First-principles data

- nitrided SiO2 on Si(001), Si atom (bonded to 1 O at 1.64 Å and 3 Si at 2.35 to 2.41 Å; bonded to the added O; 1.3 Å into the Si from the interface) at a Si dangling bond (backed by three Si) with added OH (charge 0; 0.1 Å into the Si from the interface) in a stack: HSE06 hybrid DFT (remark: one small model of the interface) ground-state intrinsic atomic orbital charge q$_{IAO}$ of Si 0.59 e